First-principles data

According to DFT (r2SCAN), Pa5PuN6 (space group C2/m) has a computed energy gap including spin-orbit interaction of 0.00 eV. At the hybrid DFT (HSE06) level, K2SnAsO (space group P21/m) shows a computed energy gap including spin-orbit interaction of 0.00 eV. According to DFT (r2SCAN), Fe5Pt6Ga (space group Immm) has a computed energy gap including spin-orbit interaction of 0.00 eV. According to DFT (r2SCAN), SrIr2In2 (space group I4/mmm) has a computed energy gap including spin-orbit interaction of 0.00 eV. At the r2SCAN+rVV10 level, Tl3MnNp2Te6 (space group C2/m) shows a computed energy gap including spin-orbit interaction of 0.00 eV. At the DFT (r2SCAN) level, TmPtP (space group P-6m2) (remark: 4f levels left out) shows a computed energy gap including spin-orbit interaction of 0.00 eV. According to hybrid DFT (HSE06), SnTa3S8 (space group P63mc) has a computed energy gap including spin-orbit interaction of 0.00 eV. According to DFT (r2SCAN), CaAlCmO4 (space group I4mm) has a computed energy gap including spin-orbit interaction of 3.07 eV. According to DFT (r2SCAN), La6PdAu (space group I4/mmm) has a computed energy gap including spin-orbit interaction of 0.00 eV. According to DFT (r2SCAN), RbFeOsP2 (space group I-4m2) has a computed energy gap including spin-orbit interaction of 0.00 eV. At the hybrid DFT (HSE06) level, Hg4Te2SeS (space group I-42m) shows a computed energy gap including spin-orbit interaction of 0.00 eV. At the hybrid DFT (HSE06) level, BaBiAs (space group P21/m) shows a computed energy gap including spin-orbit interaction of 0.00 eV. According to DFT (r2SCAN), Ba2AgAu4Sn3 (space group P-4m2) has a computed energy gap including spin-orbit interaction of 0.00 eV. According to r2SCAN+rVV10, Y4BiTeSe2 (space group P2/m) has a computed energy gap including spin-orbit interaction of 0.00 eV. At the r2SCAN+U level, CoPuO4 (space group Cmmm) shows a computed energy gap including spin-orbit interaction of 0.00 eV. According to DFT (r2SCAN), YThAl6 (space group P-6m2) has a computed energy gap including spin-orbit interaction of 0.00 eV. At the DFT (r2SCAN) level, La4Pt3Ga (space group Pmm2) shows a computed energy gap including spin-orbit interaction of 0.00 eV. At the hybrid DFT (HSE06) level, AgInSbSe4 (space group Imma) shows a computed energy gap including spin-orbit interaction of 0.00 eV. According to DFT (r2SCAN), Ca2Au6Si (space group Fm-3m) has a computed energy gap including spin-orbit interaction of 0.00 eV. According to DFT (r2SCAN), CuTa2Te4 (space group Pm) has a computed energy gap including spin-orbit interaction of 0.00 eV. According to hybrid DFT (HSE06), SrMg2Sn2 (space group P21/m) has a computed energy gap including spin-orbit interaction of 0.00 eV. According to hybrid DFT (HSE06), ZnAl2B28 (space group P1) has a computed energy gap including spin-orbit interaction of 1.27 eV. At the r2SCAN+rVV10 level, YMgBi2 (space group P4/nmm) shows a computed energy gap including spin-orbit interaction of 0.00 eV. At the r2SCAN+rVV10 level, Ba4GaI2Br (space group P2/m) shows a computed energy gap including spin-orbit interaction of 0.00 eV.